LDA gives Sn2GeZnS4 (No. 6) a theoretical E_g (direct) of 0.732 eV.